DFT results

r2SCAN+rVV10 gives hexafluorobutadiene adsorbed on bare rutile SnO2(110) (0.78 intact molecules per nm²) (remark: not checked against measurements; electrons probably enter the slab's conduction band, so it's sensitive to the cell and method; a lower structure may have been missed; depends on the slab's thickness) an adsorption energy E_ads (negative = exothermic) of -2.86 eV.
DD-PBE0 on r2SCAN geometries gives rhodium interstitial in amorphous Al2O3 (cell average, taking the minimum-energy configuration from each cell) (remark: not checked against measurements; a learned potential made the glass) a trap level Et − Ev (3+/2+) of 2.17 eV, a trap level Et − Ev (2+/+) of 3.41 eV, a trap level Et − Ev (+/0) of 4.57 eV and a trap level Et − Ev (0/-) of 5.15 eV.
r²SCAN predicts that Si (Fd-3m) with In on 1.56% of the Si sites (7.7×10²⁰ cm⁻³) (periodic array of neutral dopants, at the undoped r2SCAN lattice, no spin-orbit coupling) (remark: not checked against measurements) has a VBM shift upon doping, with host-core alignment of 0.198 eV, a remaining spectral weight at the top of the valence band of 83 %, a projection of the VBM state onto In of 8.7 %, a ΔEC on doping (host-core aligned) of 0.052 eV, a spectral weight retained by the conduction band edge of 98 % and an In character at the bottom of the conduction band of 1.7 %.
rev-vdW-DF2//r2SCAN+rVV10 gives HfCl4 adsorbed on a full inhibitor layer of (dimethylamino)trimethylsilane (bound by SiMe3(NMe2) + H* → SiC3H9* + C2H7N; 2.0 per nm²), less one molecule per cell, on β-Si3N4(0001) surface with OH and NH densities of 6.0 and 6.0 nm⁻², respectively (in-plane cell area 1.50 nm²) (remark: not checked against measurements; includes a rearrangement of the surface; the slab has a lower form) an adsorption energy for molecular (undissociated) adsorption, negative if favourable of -1.59 eV.